Simulation summary

Formula	Case	Functional	Result
triply charged cation [Mo(H2O)6]³⁺ in water	geometry: octahedral, multiplicity: 4	ωB97M-V/SMD//B3LYP-D4 with no outer waters	HOMO energy level (E_HOMO) -9.803 eV; LUMO eigenvalue (state may have diffuse character) 0.199 eV; ΔE_solv (continuum model) -1944.8 kJ/mol; dipole moment in the center-of-mass frame 5.13 D
aqueous [Ni(C4H5NO4)(H2O)3] complex	octahedral, triplet, ligand bound by 1 amine N and 2 carboxyl O; ligand, in any protonation state: iminodiacetate	ωB97M-V/SMD//B3LYP-D4 with no outer waters	HOMO energy level (E_HOMO) -9.442 eV; LUMO eigenvalue (state may have diffuse character) 0.575 eV; ΔE_solv (continuum model) -289.2 kJ/mol; electric dipole moment 22.88 D
aqueous [Hf(C2H4NO2)2(OH)2(H2O)]	pentagonal bipyramidal, singlet, ligand bound by 2 amine N and 2 carboxyl O; ligand, in any protonation state: glycinate	ωB97M-V/SMD//B3LYP-D4 with no outer waters	HOMO energy level (E_HOMO) -10.216 eV; LUMO eigenvalue (state may have diffuse character) 0.655 eV; ΔE_solv (continuum model) -224.0 kJ/mol; electric dipole moment 12.18 D
[FeF3(OH)(H2O)2]⁻ in aqueous solution	distorted octahedral, sextet	ωB97M-V/SMD//B3LYP-D4 with no outer waters	HOMO energy level (E_HOMO) -10.164 eV; LUMO eigenvalue (state may have diffuse character) 0.099 eV; ΔE_solv (continuum model) -376.0 kJ/mol; dipole moment in the center-of-mass frame 12.45 D
HCN in aqueous solution	singlet, protonated at C; ligand, in any protonation state: cyanide	ωB97M-V/SMD//B3LYP-D4 with no outer waters	HOMO energy level (E_HOMO) -12.703 eV; LUMO eigenvalue (state may have diffuse character) 1.528 eV; ΔE_solv (continuum model) -9.7 kJ/mol; electric dipole moment 4.06 D
aqueous [Ba(HPO4)(H2O)8] complex	capped square antiprismatic, singlet, ligand bound by 1 phosphoryl O, protonated at phosphoryl O; ligand, in any protonation state: phosphate	ωB97M-V/SMD//B3LYP-D4 with no outer waters	HOMO energy level (E_HOMO) -9.526 eV; LUMO eigenvalue (state may have diffuse character) 0.312 eV; ΔE_solv (continuum model) -378.3 kJ/mol; electric dipole moment 31.35 D
aqueous [FeCl4]²⁻	tetrahedral, quintet	ωB97M-V/SMD//B3LYP-D4 with no outer waters	HOMO energy level (E_HOMO) -7.995 eV; LUMO eigenvalue (state may have diffuse character) 0.859 eV; ΔE_solv (continuum model) -698.4 kJ/mol; dipole moment in the center-of-mass frame 0.02 D
aqueous [Ni(C3H4N2)(H2O)5]²⁺	octahedral, triplet, ligand bound by 1 ring N, protonated at ring N; ligand, in any protonation state: imidazole	ωB97M-V/SMD//B3LYP-D4 with no outer waters	HOMO energy level (E_HOMO) -9.342 eV; LUMO eigenvalue (state may have diffuse character) 0.443 eV; ΔE_solv (continuum model) -821.0 kJ/mol; dipole moment in the center-of-mass frame 2.08 D